{"compound": "monoclinic AlGa2BAs4", "space_group": "Cm, No. 8", "system": "(010) surface plane, 9.6 Å thick film", "method": "HISS", "IP [eV]": 5.67}
{"compound": "tetragonal Ac2MgO4", "space_group": "I4/mmm, No. 139", "system": "phosphorus incorporated on the oxygen sublattice (PO) (next to 2 Mg), 1 of 20 replaced", "method": "HISS", "calculated largest spacing between adjacent energy levels near the Fermi level [eV]": 2.574, "calculated gap between the highest occupied and lowest unoccupied levels [eV]": 2.574, "total spin moment per cell [Bohr magnetons]": 1, "largest atomic spin magnetic moment [Bohr magnetons]": 0.433}
{"compound": "orthorhombic lithium aluminum diselenide", "space_group": "Pna2_1, No. 33", "system": "(010) surface plane, 4.1 Å thick film", "method": "PET-OMAD-S+D3(BJ) (machine-learned potential)", "surface formation energy [J/m^2]": 0.44}
{"compound": "orthorhombic AgLa2As", "space_group": "Cmcm, No. 63", "system": "(001) surface plane, 8.8 Å thick film", "method": "r2SCAN meta-GGA", "calculated E_gap [eV]": 0.00}
{"compound": "D03 Fe3Ge", "system": "copper incorporated on the iron sublattice (CuFe) (next to 8 Fe), Cu doping level: 16.7%", "method": "DFT (PBEsol)", "cell length a [angstrom]": 5.639, "average distance from the impurity site to the 8 nearest atoms [angstrom]": 2.444, "lattice volume change on a per-atom basis [%]": 0.392}
{"compound": "rhombohedral Ga4Ir2Sc", "space_group": "R-3m, No. 166", "method": "AM05", "electronic DOS in a window of about ±0.4 eV centered on the Fermi energy [states/eV per atom]": 0.458}
{"compound": "monoclinic ZnCu5Au4", "space_group": "C2/m, No. 12", "system": "(100) surface plane, 13.4 Å thick film", "method": "r2SCAN meta-GGA", "remark": "doubtful", "electronic DOS in a window of about ±0.2 eV centered on the Fermi energy [states/eV per atom]": 0.290}
{"compound": "Sc5SeS5", "space_group": "P-1", "system": "Hf substituting for Sc (site 2 of 3), 1 in 15", "method": "HISS", "electronic DOS in a window of about ±0.4 eV centered on the Fermi energy [states/eV per atom]": 0.285}
{"compound": "tetragonal Ga4NPAs2", "space_group": "I-42m, No. 121", "system": "(100) surface plane, 10.6 Å thick film", "method": "HISS", "CBM depth below vacuum [eV]": 4.10}
{"compound": "monoclinic GaInBP3", "space_group": "Cm, No. 8", "system": "(010) surface plane, 3.7 Å thick film", "method": "PET-OMAD-S+D3(BJ) (machine-learned potential)", "surface formation energy [J/m^2]": 0.95}
{"compound": "cubic AlCoRh2", "space_group": "Fm-3m, No. 225", "system": "(110) surface plane, 4.2 Å thick film", "method": "HSE06 hybrid DFT", "magnetization M [μ_B/atom]": 0.79}
{"compound": "Fe5Ga", "space_group": "C2/m", "system": "(010) surface, 8.0 Å film", "method": "HSE06 hybrid DFT", "electronic DOS in a window of about ±0.2 eV centered on the Fermi energy [states/eV per atom]": 0.328, "spin polarisation of the electronic states near the Fermi level [%]": -31.28, "largest atomic spin magnetic moment [Bohr magnetons]": 3.171}